HSE06 predicts that carbon dioxide (C2/m) has an average distance from the C site to its 4 nearest neighbors of 1.379 angstrom.